Computed values

With DFT-PBEsol, we obtain for TiTaC2 (titanium tantalum carbide) in R-3m an elastic constant C13 of 170.4 GPa, an elastic constant C33 of 552.9 GPa, an elastic constant C44 of 240.1 GPa, a Poisson's ratio (Hill average) of 0.205, a longitudinal speed of sound in a polycrystal of 7.720 km/s and a transverse speed of sound in a polycrystal of 4.704 km/s.
With PET-OMAD-S (machine-learned potential), we obtain for matlockite (PbFCl) in P4/nmm a bulk modulus of 54 GPa.
Calculations on MgGeO2 in R-3m with DFT-r2SCAN yield a mean electron effective mass of 0.52 m_e.
Calculations on B11 ZrAg in P4/nmm (uniaxially strained by +3.6% along [110]) with DFT-PBEsol yield a lattice constant a of 3.508 Å, a lattice constant c of 6.402 Å, a density of 8.399 g/cm³, a mean distance to the nearest neighbour of 2.863 Å, a shortest distance from Zr to its first shell of neighbours of 2.879 Å and a longest distance from Zr to its first shell of neighbours of 3.508 Å. In the lab, unstrained ZrAg (TiCu type (B11), P4/nmm) shows a = 3.47 Å.